- InTe, 2D form: DFT-PBE E_vac − E_CBM 4.02 eV
- AlB₂N₂P in P6̄m2, hexagonal, under 2 GPa: DFT (LDA) mean atomic volume 11.9 Å^3/atom
- Al₃CuRh₃Pt in P4mm, tetragonal: PET-OMat-S (machine-learned potential) bulk modulus K 188 GPa
- Fe₁₁Gd₃Si₄ in P6/mmm, hexagonal: PBE+U E_f -0.35 eV/atom
- Mg3ZnS4 in C2/m, +2.4% biaxial strain in the (010) plane: DFT-r2SCAN hole effective mass (harmonic mean over directions) 0.687 mₑ, strain energy 10.43 meV per atom, average in-plane stress (tensile positive) 3.991 GPa
- Zn₅Hg₃S₈ in Pm, monoclinic, under uniaxial strain of +3% in the [010] direction: DFT (LDA) hole effective mass (harmonic mean over directions) 0.260 mₑ, strain energy 3.792 meV per atom, uniaxial tensile stress (negative in compression) 2.009 GPa
- ZrSi7C5Ge3 in Pm: PET-OMat-S (machine-learned potential) (remark: without LO-TO splitting) maximum zone-center phonon frequency (no LO-TO splitting) 869 cm^-1
- YGa₃In₂N₆ in P3m1, trigonal: HSE06@PBE theoretical energy gap 1.58 eV
- Zn₂CdMgS₄ in P3m1, trigonal: mBJ hole effective mass (harmonic mean over directions) 0.793 mₑ
- Cu₅Ni₃ in P2/m, monoclinic, biaxial ε∥ = +1.5%, (010) plane: EAM (force field) mean atomic volume 11.9 Å^3/atom
- Sr3NbV2O9 in P1: PBE+U mean atomic volume 13.1 Å^3/atom
- GeSiC₂ in P4̄m2, tetragonal, biaxial ε∥ = -0.75%, (001) plane: DFT-PBE cell length a 3.154 Å, unit cell dimension c 4.508 Å, volumetric mass density 4.619 g/cm³, avg. NN distance rNN 1.921 Å, shortest Si–neighbor distance in the first coordination shell 1.902 Å, first-shell Si bond distance (max.) 1.902 Å
- NaLi7O4 in Cm, +1% biaxial strain in the (010) plane, other dimensions held: revTPSS (remark: doubtful) hole effective mass (harmonic mean over directions) 2.342 mₑ
- Ni₂Fe in Cmmm, orthorhombic: DFT-PBE DOS within ~0.4 eV of EF 0.872 states/eV per atom, degree of spin polarisation around EF -60.98 %, largest on-site spin moment 2.805 μB, ΔE relative to the I4/mmm configuration -20.95 meV per atom
- In₂Ni₃Pd₃Sb₂ in Pmm2, orthorhombic: LAK (remark: doubtful: it includes the strain energy of another functional's geometry) E_f -0.10 eV/atom
- CuAu-ordered GaInSb₂ in P4̄m2, tetragonal: PBE+D4 (remark: doubtful: it includes the strain energy of another functional's geometry) ΔE relative to R3̄m -70.12 meV per atom
- Se in P3₁21, trigonal, under uniaxial strain of +1.5% in the [0001] direction: PBEsol+D3(BJ) strain energy 1.395 meV per atom, uniaxial tensile stress (negative in compression) 1.339 GPa
- Al₅Nb in P3̄m1, trigonal: DFT-r2SCAN lowest q = 0 optical phonon frequency ν_opt (minus sign if imaginary) 26.93 cm^-1
- Nb₂SrBaO₆ in Fm3̄m, cubic: DFT-r2SCAN E_f -3.10 eV/atom
- PbGaCu₆ in Pmm2, orthorhombic: PET-OMAD-S (machine-learned potential) (remark: without LO-TO splitting) maximum zone-center phonon frequency (no LO-TO splitting) 225 cm^-1
- TiWN2 in P3m1: DFT-PBEsol E_f -1.14 eV/atom
- SnGeSe₄, 2D form: HSE06@PBE theoretical energy gap 0.78 eV
- HgMnSe₂ in Cm, monoclinic: LDA+U largest on-site spin moment 4.465 μB
- RuLiF₆ in R3̄, rhombohedral: DFT-PBE mean atomic volume 13.8 Å^3/atom